{"compound": "α-quartz SiO2", "space_group": "P3221", "method": "DD-r²SCANH", "calculated bandgap energy [eV]": 10.52, "measured": "band gap 9.0 eV (quartz, approximate)"}